Compound; Symmetry; System; Functional; Remark; Result
MnP-type NiSi; Pnma; Ga migration by the vacancy mechanism, path: the lowest for long-range travel along one line, on Ni's site, paired with a vacancy of Ni; RPBE; "a rival form or path lies close; not checked against measurements"; "lowest eigenvalue of the saddle-point elastic dipole tensor relative to the orientation-averaged ground state (positive for lattice expansion) 1.5 eV; ΔP2 (ΔP1 ≤ ΔP2 ≤ ΔP3), principal values of the saddle-point elastic dipole minus the orientation-averaged ground-state dipole, positive = expansive 7.7 eV; highest principal value of the activation elastic dipole tensor (saddle point minus orientation-averaged ground state, positive for expansion) 12.2 eV"
aqueous cleavage of the Si-O bond of Si(OH)2-O in the ring Si(OH)2O(Si(OH)2O)2 (a cluster model of strained SiO2) by HF with H3O⁺; -; 3 additional explicit water molecules, 1 M preassociated etchant, associative pathway; LC-ωPBE-D3(BJ)/SMD//B3LYP-D4; this method missed its lab check; "Gibbs free energy of association of the separated reactants into the reactant complex at 25 °C 19.2 kJ mol⁻¹; G(TS1) − G(separated reactants) for Si–F bond formation with H transfer at 25 °C 53.5 kJ mol⁻¹; Gibbs free energy at 25 °C of adduct intermediate Int1 referenced to the infinitely separated reactants 37.3 kJ mol⁻¹; free energy of intermediate 2 (an adduct) with respect to the isolated reactants at 25 °C 42.9 kJ mol⁻¹; relative Gibbs energy of TS3 (Si-O scission, 25 °C, separated reactants = 0) 43.9 kJ mol⁻¹; product-complex free energy at 25 °C, referenced to the free reactants 6.1 kJ mol⁻¹"
B20 CoSi; P213; Nb on Co's site; RPBE; not checked against measurements; "relaxation volume 13.8 Å^3; solute local moment 0.3 Bohr magnetons; defect-induced magnetic moment change ΔM 1.6 Bohr magnetons; formation energy sensitivity to equibiaxial tensile strain in the (001) plane, ∂E_form/∂ε -216 meV/%; strain derivative of the defect formation energy under uniaxial tension along [100] -77 meV/%"
reaction Ru(cyclo[CCHCHCHCH])(Cp)* → Ru(Cp)* + cyclo[CCHCHCHCH]* on Al-terminated RuAl(100); -; -; rev-vdW-DF2; -; "breaking Ru-C bond distance at the TS 3.15 Å; modulus of the imaginary harmonic frequency of the transition structure on a rigid slab 100 cm-1; Bader charge on the adsorbate in the transition state (net) -2.68 e; ZPVE correction to the forward barrier height -0.04 eV"
diamond-cubic germanium; Fd-3m; substitutional niobium (Nb_Ge), using elemental reference phases for the atomic chemical potentials; HSE06; "an unsure finite-size correction; a hybrid suits this metal reservoir poorly; not checked against measurements"; "formation energy with the Fermi level at midgap 3.14 eV; preferred defect charge q with the electron chemical potential at mid-gap 0.00 e; defect formation energy at the valence band maximum (q = +1) 2.99 eV; defect formation energy at the valence band maximum (q = 0) 3.14 eV; defect formation energy at the valence band maximum (q = -1) 3.59 eV; defect formation energy at the valence band maximum (q = -2) 4.17 eV"
a-In–Ga–Zn–O with cation ratio In:Ga:Zn = 1:1:2; -; In atom (bonded to 4 O at 2.04 to 2.13 Å), sample 1, generated by quenching, no defect introduced; r2SCAN with semicore states; "such values missed their lab check, which had only other elements; a learned potential made the glass"; ¹¹⁵In nuclear quadrupole coupling constant (C_Q) -301 MHz
zinc-blende indium monophosphide; F-43m; interstitial magnesium atom (Mgᵢ), in the q = +2 charge state; r²SCAN; -; "Mg-P bond length (4 nearest P atoms) 2.55 Å; stretching force constant between magnesium and each of its 4 nearest phosphorus atoms 3.1 eV/Å²; Mg-In bond length (6 nearest In atoms) 3.13 Å; stretching force constant between magnesium and each of its 6 nearest indium atoms 1.7 eV/Å²"
a-SiC:H with 42 at.% H (modeled as Si₄₀C₄₄H₆₀); -; one Ar atom, diffusion bottleneck in one simulation cell, ring of 12 Si + 12 C, center 1.4 Å from the nearest unperturbed host atom, closest contact d(Ar–H) = 2.23 Å; transition-state theory on r2SCAN+rVV10; "not checked against measurements; the glass is a bond-switching model; uncertain by an order of magnitude or more; a real film may be far more permeable"; "base-10 logarithm of the gas permeability of that cell in mol/(m·s·Pa) at 25 °C in the dilute limit -55.1; base-10 logarithm of the gas permeability of that cell in mol/(m·s·Pa) at 200 °C in the dilute limit -40.0; base-10 logarithm of the gas permeability of that cell in mol/(m·s·Pa) at 400 °C in the dilute limit -32.3"